V2Al3, (100) film, about 9 Å thick ({310} on the underlying cubic axes), with In for the outermost Al by HSE06 => work function φ 4.05 eV
niobium gallium carbide MAX phase, Pt_Ga defect, 1 in 8 by HSE06 => N(E) within ~0.4 eV of EF 0.304 states/eV per atom
orthorhombic Ti3NTe (Cmcm), Bi_Ti defect (site 2 of 2), 1 in 18 by MS0 (remark: doubtful: it includes the strain energy of another functional's geometry) => substitution energy 3.93 eV
hexagonal Co4UB (P6/mmm), La_U defect (18-fold site), 1 in 6 by r²SCAN (remark: doubtful) => N(E) within ~0.4 eV of EF 0.873 states/eV per atom, spin polarization near the Fermi level -52.05 %, net spin magnetization integrated over the cell 11.37 μ_B, max. atomic spin moment ms 2.279 μ_B
rhombohedral Ga2InB2Sb5(11-20) slab (R3m), 8.2 Å film by r²SCAN => E_surf 0.36 J m-2
monoclinic Fe2Te3Se (Pm), neutral Se_Te defect (site 2 of 3), 24-atom cell, from the pure elements by MS1 (remark: doubtful: it includes the strain energy of another functional's geometry) => defect formation energy -0.14 eV
orthorhombic Ir4Mo11Cd (Immm), close pair by PBEsol => N(E) within ~0.4 eV of EF 1.002 states/eV per atom
tetragonal In2Ba3O4S2(101) slab (I4/mmm), 12.7 Å film by PBEsol => conduction band minimum below the vacuum level 4.19 eV
Na2TaVSe4 (P-6m2), (11-20) surface, 6.9 Å film by r²SCAN+D3(BJ)-ATM => calculated band gap 0.00 eV
trigonal Ag2IrY3 (P-3m1) by vdW-DF3-opt2 => N(E) within ~0.2 eV of EF 0.689 states/eV per atom
triclinic TlSbSe2 (P1), neutral Sb_Se defect (site 1 of 4), 32-atom cell, from the pure elements by HSE06 (remark: doubtful: it includes the strain energy of another functional's geometry) => defect formation energy 1.61 eV
orthorhombic Ti2Hf4Si3Ge (Amm2) by optB88-vdW => cell volume per atom 17.5 A^3/atom
SrCoNi2 (R-3m) by LDA => N(E) within ~0.2 eV of EF 1.273 states/eV per atom, avg. Fermi velocity vF 1.967 10⁵ m/s, spin polarization near the Fermi level -49.28 %, max. atomic spin moment ms 1.343 μ_B
tetragonal SnNb2(001) slab (I4/mmm), 13.6 Å film by HSE06 => calculated band gap 0.00 eV
triclinic RbSeS2 (P1) by HSE06 => directionally averaged hole effective mass (harmonic mean) 0.968 m₀
rhombohedral IrSr4O6 (R-3c), Te_Ir defect, 1 in 4 by BEEF-vdW (remark: doubtful: it includes the strain energy of another functional's geometry) => substitution energy -1.05 eV
Hf3NbS8 (P-3m1), neutral Nb interstitial, 36-atom cell, from the pure elements by rVV10 (remark: doubtful: the cells may differ in a second way, such as a distortion that only some of them made, so their differences needn't come from the stated change) => defect formation energy -1.19 eV
orthorhombic SnZn2Cu4GeSe8 (Amm2) by r²SCAN => density 5.580 g/cc, mean nearest-neighbor separation 2.421 angstrom, lattice parameter along the a axis 7.977 angstrom, cell parameter along the b axis 7.970 angstrom, length of lattice vector c 11.31 angstrom, mean bond length at the Sn site for 4-fold coordination 2.567 angstrom
Ag6P2Te7S (Pm) by r²SCAN => average distance between each S atom and its closest neighbour 2.073 angstrom, average distance between each Te atom and its closest neighbour 2.495 angstrom
tetragonal CaSr4O5 (I4/m) by vdW-DF (remark: doubtful) => CBM effective mass 0.53 m₀
CsH (P63/mmc), (10-10) surface, 14.9 Å film by SCAN => E_vac − E_VBM 2.31 eV
rutile GeO2 (P42/mnm), Rh substituting for Ge, 1 in 8 by LDA => net spin magnetization integrated over the cell 1 μ_B
tetragonal Cu4CaAs2 (P4_2/mnm) by PBEsol => cell volume per atom 15.2 A^3/atom
ScZrTiAl (P4/nmm) by WC (remark: doubtful: it includes the strain energy of another functional's geometry) => E_form -0.24 eV per atom
tetragonal MgLiLa3Sr (I4/mmm) by PBEsol => calculated band gap 0.00 eV
trigonal Cd6S4SeTe (P3m1), neutral Va_Cd defect (site 1 of 6), 36-atom cell by r²SCAN => mean outward NN displacement Δr around the defect -0.042 angstrom, maximum host-atom displacement Δr_max 0.292 angstrom
triclinic PbY2Te4 (P-1), neutral H_i defect, 35-atom cell by PBEsol => maximum host-atom displacement Δr_max 0.185 angstrom
rhombohedral In4CuPt2(11-20) slab (R-3m), 8.6 Å film by LDA (remark: doubtful: it includes the strain energy of another functional's geometry) => E_surf 1.17 J m-2
trigonal Zn2AuY3(10-10) slab (P-3m1), 13.0 Å film by vdW-DF3-opt2 => N(E) within ~0.2 eV of EF 0.974 states/eV per atom
tetragonal Zr4N3 (I4/mmm) by r²SCAN+D3(BJ) => cell volume per atom 13.7 A^3/atom
FeAsO4 (P-1), Mn substituting for Fe, 1 in 10 by PBEsol => net spin magnetization integrated over the cell 1 μ_B, max. atomic spin moment ms 3.739 μ_B
tetragonal Co2YSi2(100) slab (I4/mmm), 11.5 Å film by HSE06 => work function φ 4.20 eV